DFT results

Crystal; Symmetry; System; Theory; Remark; Result; lab value
Be3Ni(100) surface; I4/mmm, tetragonal; film 7.8 angstroms in thickness; GGA-PBEsol; -; "average nearest-neighbour interatomic distance 2.171 Å; film thickness measured between the outermost atomic centers 6.139 Å; shortest nearest-neighbor distance 2.148 Å"; -
rhombohedral Bi(11-20) surface; R-3m, rhombohedral; film 11.5 angstroms in thickness; GGA-PBE; -; γ_surf 0.35 J m-2; Bi (phase not stated): mean surface energy = 0.55 J/m² (523 K)
NbWS2Se2; P-6m2; P substituting for S, 1 in 8; rev-vdW-DF2; -; ΔE_sub 1.62 eV; -
CoFePt2; Pmmm, orthorhombic; -; GGA-PBEsol; -; magnetization M 1.38 Bohr magnetons per atom; -
Li2AuAlAs2; R3m; (11-20) surface, 6.4 Å film; GGA-PBEsol; -; ionization energy 4.25 eV; -
GeSnTe4; -; atomically thin sheet; r2SCAN+D3(BJ); -; theoretical band gap 0.00 eV; -
Ge2Si3Sn; Cm, monoclinic; -; PET-OMat-S (machine-learned potential); -; bulk modulus B_0 63 GPa; -
Ga6Te4SeS; -; sheet; HSE06 hybrid DFT; -; CBM depth below vacuum 3.23 eV; -
β-ClCu(11-20) surface; -; film 3.7 angstroms in thickness; RPBE; -; CBM depth below vacuum 2.74 eV; -
Ga2InSb3; P3m1, trigonal; -; PET-OMat-S (machine-learned potential); -; bulk modulus B_0 39 GPa; -
Ga7InSe8; Pm, monoclinic; -; PET-MAD-S 1.6+D3(BJ) (machine-learned potential); -; "G_H 19.00 GPa; aggregate Young's modulus Y (VRH) 47.65 GPa; polycrystalline Poisson's ratio ν (Hill average) 0.254"; -
BN; P-6m2; sheet, 1 layer; rVV10; -; ionization energy 5.85 eV; -
rock-salt NSc(110) surface; -; film 11.2 angstroms in thickness; DFT-LDA; -; E_vac − E_F 3.56 eV; -
Ag4CdLi2Mg; R-3m, rhombohedral; -; r2SCAN meta-GGA; -; density of electronic states g(E) within roughly 0.4 eV on either side of the Fermi level 0.298 states/eV per atom; -
CHfNZr(110) surface; P4/mmm, tetragonal; film 4.6 angstroms in thickness; GGA-PBEsol; doubtful: it includes the strain energy of another functional's geometry; γ_surf 1.87 J m-2; -
CdHgSeTe(11-20) surface; P3m1, trigonal; film 6.8 angstroms in thickness; GGA-PBE; -; CBM depth below vacuum 4.29 eV; -
Pd2Pt; P-3m1, trigonal; Co_Pt center, substituted fraction x = 1/9; GGA-PBEsol; -; ΔE_sub 0.19 eV; -
B2 BrCs; -; -; HSE06 hybrid DFT; -; "theoretical largest energy gap near the Fermi level 5.837 eV; theoretical E_gap (HOMO-LUMO) 5.837 eV"; band gap = 7.3 eV (CsCl type, mostly low-temperature values)
CIn4N3; Pm-3m, cubic; -; GGA-PBEsol; -; density of electronic states g(E) within roughly 0.4 eV on either side of the Fermi level 0.322 states/eV per atom; -
TaWMo; Fmm2; (010) surface, 9.2 Å film; GGA-PBEsol; doubtful: it includes the strain energy of another functional's geometry; γ_surf 3.12 J m-2; -
wurtzite AlP(10-10) surface; P63mc, hexagonal; film 16.7 angstroms in thickness; HSE06@PBE; -; theoretical band gap 2.57 eV; bulk AlP (phase not stated): band gap = 2.5 eV (rounded value)
O4TiV; Cmmm, orthorhombic; -; r2SCAN meta-GGA; -; "density of electronic states g(E) within roughly 0.4 eV on either side of the Fermi level 0.373 states/eV per atom; spin polarization near E_F 99.63 %; largest local magnetic moment (spin contribution) 1.041 μB"; -
AlNbO8ScTa; P2, monoclinic; -; DFT-LDA; doubtful: it includes the strain energy of another functional's geometry; E_mix (ref. Sc2TaNbO8 and Al2TaNbO8, both P2) 16.88 meV/atom; -
O5Ta2; Cmmm, orthorhombic; neutral V_O center (site 3 of 3), cell size N_atoms = 28; vdW-DF-C09; -; "theoretical largest energy gap near the Fermi level 1.043 eV; theoretical E_gap (HOMO-LUMO) 1.043 eV"; undoped O5Ta2 (phase not stated): band gap = 4.0 eV (approximate)
Co2FeGaTi2; Cmcm, orthorhombic; -; r2SCAN meta-GGA; doubtful; "density of electronic states g(E) within roughly 0.4 eV on either side of the Fermi level 0.793 states/eV per atom; spin polarization near E_F -21.02 %; largest local magnetic moment (spin contribution) 2.458 μB"; -
MoSeTe; Pnma; sheet, 2 layers; r2SCAN+D3(BJ); -; CBM depth below vacuum 3.91 eV; -
AsGa4In2P5; Pm, monoclinic; -; PW91; -; "theoretical largest energy gap near the Fermi level 0.736 eV; theoretical E_gap (HOMO-LUMO) 0.736 eV"; -
AlGa3In2O12Y2; R3, rhombohedral; -; SevenNet-l3i5+D3(BJ) (machine-learned potential); -; "G_H 68.28 GPa; aggregate Young's modulus Y (VRH) 180.8 GPa; C11 296.7 GPa; C12 157.0 GPa; C13 111.7 GPa; C33 221.4 GPa"; -
HfO4Zr(110) surface; I41/a, tetragonal; film 3.6 angstroms in thickness; GGA-PBE; -; ionization energy 6.21 eV; -
CrCuGe2O6; R3, rhombohedral; Ti_Cr center, substituted fraction x = 1/4; LDA+U; -; "total magnetic moment per cell 10 μB; largest local magnetic moment (spin contribution) 3.146 μB"; -
cubic PdS2; -; -; PW91; -; density of electronic states g(E) within roughly 0.4 eV on either side of the Fermi level 0.566 states/eV per atom; -
Lu2O2S; Ima2, orthorhombic; -; PBEsol+D3; doubtful: the result may have an error that comes from the set-up or the analysis; conduction-band effective mass 0.87 m_0; -